Crystal; System; Theory; Remark; Result
bare TaN(100) (cubic, distorted); reaction Hf(NMe2)4 → Hf(NMe2)3* + NMe2* (Hf(NMe2)4 = tetrakis(dimethylamido)hafnium), 1.54 nm² cell, gas at 10 Pa; transition-state theory on rev-vdW-DF2//r²SCAN+rVV10; "this method missed its lab check on sticking probabilities; a structure isn't fully relaxed; includes a rearrangement of the surface; its electronic state is in doubt; the ideal slab's distortion is peculiar to this cell; the product can fall back, so it assumes a further step that takes 1 s; with estimated vibrations"; "base-10 logarithm of the per-site net rate in s⁻¹ at 150 °C, assuming no competing reactions 0.1; base-10 logarithm of the per-site net rate in s⁻¹ at 250 °C, assuming no competing reactions -0.4; base-10 logarithm of the per-site net rate in s⁻¹ at 350 °C, assuming no competing reactions -0.7; base-10 logarithm of the per-site net rate in s⁻¹ at 450 °C, assuming no competing reactions -0.9"
clean (111) surface of platinum; "reaction HfCl4 → HfCl3* + Cl* at a full inhibitor layer of pyridine (bound by pyridine → C5H4N* + ½ H2; 4.2 per nm²), 1.67 nm² cell, gas at 10 Pa"; transition-state theory on optB88-vdW//r²SCAN+rVV10; "not checked against measurements; the inhibitors move aside, over an unknown barrier; with estimated vibrations"; "Arrhenius activation energy of the reaction from the adsorbed state at 250 °C 1.88 eV; log k (base 10, k in s⁻¹) for the surface reaction from the adsorbed state at 250 °C -5.0; log10(k_rev/s⁻¹) at 250 °C 12.2; log10 of the site-normalised forward rate (s⁻¹) at 250 °C, reverse step neglected -12.8"
hydroxylated (0001) surface of wurtzite ZnO with 5.6 bridging OH groups per nm²; tricarbonyl(2,3-dimethylbutadiene)ruthenium adsorbed, 1.08 nm² cell; transition-state theory on HSE06-D3(BJ)//r²SCAN+rVV10; "not checked against measurements; a lower, reacted state exists; the polar slab has an unscreened field"; "Arrhenius parameter E_a of molecular desorption at 250 °C 0.76 eV; decadic logarithm of the molecular desorption rate constant in s⁻¹ at 150 °C 8.8; decadic logarithm of the molecular desorption rate constant in s⁻¹ at 250 °C 10.6; decadic logarithm of the molecular desorption rate constant in s⁻¹ at 350 °C 11.8; decadic logarithm of the molecular desorption rate constant in s⁻¹ at 450 °C 12.6"
a-Si3N4 slab terminated by NH2 (4.3 nm⁻²) and NH (4.3 nm⁻²); "reaction N-H* + Ru(EtCp)2 → N-Ru(EtCp)* + EtCpH (Ru(EtCp)2 = bis(ethylcyclopentadienyl)ruthenium) at a full inhibitor layer of (3-aminopropyl)triethoxysilane (bound by APTES → SiC9H22NO3* + H*; 1.7 per nm²), 1.16 nm² cell, gas at 10 Pa"; transition-state theory on r²SCAN+rVV10; "not checked against measurements; an unconfirmed saddle; its edge-sharing tetrahedra may be unusually reactive; one patch of a glass that a learned potential made; the reference layer relaxed to a lower form; the separated products may be too high; the slab has a lower form; with estimated vibrations"; "base-10 logarithm of the per-site net rate in s⁻¹ at 150 °C, assuming no competing reactions -24.1; base-10 logarithm of the per-site net rate in s⁻¹ at 250 °C, assuming no competing reactions -19.7; base-10 logarithm of the per-site net rate in s⁻¹ at 350 °C, assuming no competing reactions -16.8"
aminated m-HfO2(001) with 3.8 bridging NH2/nm² and 3.8 bridging OH/nm²; reaction Mo(CO)6 → Mo(CO)5* + CO, 1.06 nm² cell, gas at 10 Pa; transition-state theory on rev-vdW-DF2//r²SCAN+rVV10; "this method missed its lab check on sticking probabilities; the slab has a lower form"; "base-10 logarithm of the per-site net rate in s⁻¹ at 150 °C, assuming no competing reactions -11.8; base-10 logarithm of the per-site net rate in s⁻¹ at 250 °C, assuming no competing reactions -9.6; base-10 logarithm of the per-site net rate in s⁻¹ at 350 °C, assuming no competing reactions -8.0; base-10 logarithm of the per-site net rate in s⁻¹ at 450 °C, assuming no competing reactions -6.9"
bare Ru(0001); "reaction MoO2(acac)2 → C10H13MoO6* + H* (by C-H scission; MoO2(acac)2 = bis(acetylacetonato)dioxomolybdenum), 1.57 nm² cell, gas at 10 Pa"; transition-state theory on r²SCAN+rVV10; "this method missed its lab check on sticking probabilities; a bond of the adsorbed molecule is much longer than in the gas; a structure isn't fully relaxed"; "base-10 logarithm of the per-site net rate in s⁻¹ at 150 °C, assuming no competing reactions 4.2; base-10 logarithm of the per-site net rate in s⁻¹ at 250 °C, assuming no competing reactions 4.1; base-10 logarithm of the per-site net rate in s⁻¹ at 350 °C, assuming no competing reactions 4.1; base-10 logarithm of the per-site net rate in s⁻¹ at 450 °C, assuming no competing reactions 4.0"
OH-terminated amorphous SiO2 (4.1 OH nm⁻²); "dicarbonyl(cyclopentadienyl)cobalt adsorbed on a full inhibitor layer of bis(dimethylamino)dimethylsilane (bound by SiMe2(NMe2)2 + H* → SiC4H12N* + C2H7N; 2.1 per nm²), less one molecule per cell,, 1.45 nm² cell"; optB88-vdW//r²SCAN+rVV10; "not checked against measurements; one patch of a glass that a learned potential made; the reference layer relaxed to a lower form; the slab has a lower form"; molecular adsorption energy (negative if bound) -0.87 eV
bare Co(0001); reaction Si(nPr)(OMe)3 → Si(nPr)(OMe)2* + OMe* (Si(nPr)(OMe)3 = trimethoxy(propyl)silane), 1.47 nm² cell, gas at 10 Pa; transition-state theory on rev-vdW-DF2//r²SCAN+rVV10; "this method missed its lab check on sticking probabilities; a higher saddle may lie on the way; a lower path may exist"; log k (base 10, k in s⁻¹) for the surface reaction from the adsorbed state at 250 °C 3.9
clean (110) surface of tungsten; "reaction [C6H6N]* + HfCp2Cl2 → Cl* + [C6H6N]Hf(C5H5)2Cl* (HfCp2Cl2 = dichlorobis(cyclopentadienyl)hafnium) at a full inhibitor layer of aniline (bound by aniline → C6H6N* + ½ H2; 2.7 per nm²), 1.48 nm² cell"; r²SCAN+rVV10; not checked against measurements; reaction energy with the products still adsorbed, referenced to the separated reactants -0.91 eV
clean (111) surface of copper; "reaction [C4H11O3Si]H* + Ru(EtCp)2 → [C4H11O3Si]Ru(EtCp)* + EtCpH (Ru(EtCp)2 = bis(ethylcyclopentadienyl)ruthenium) at a full inhibitor layer of butyltrihydroxysilane (bound by Si(nBu)(OH)3 → SiC4H11O3* + ½ H2; 5.4 per nm²), 1.48 nm² cell"; rev-vdW-DF2//r²SCAN+rVV10; "not checked against measurements; from a constrained structure, not a true saddle; the reference layer relaxed to a lower form"; "transition-state energy relative to the separated reactants 6.60 eV; E_a from the adsorbed state 7.04 eV"
H-terminated 4H-SiC(0001) (one H per surface Si atom); reaction Si-H* + MoCl5 → Si-Cl* + MoHCl4, 0.98 nm² cell; r²SCAN+rVV10; "this method missed its lab check on barriers; on the hexagonally stacked one of this polytype's two terraces"; "E_a from the adsorbed state 1.48 eV; transition-state energy relative to the separated reactants 1.12 eV"
hydroxylated rutile SnO2(110), with 4.7 terminal OH and 4.7 bridging OH per nm²; reaction O-H* + HfCl4 → O-HfCl3* + HCl, 1.29 nm² cell; r²SCAN+rVV10; sensitive to the slab's thickness; final-state (FS) bond length of the new Hf–O bond 1.89 Å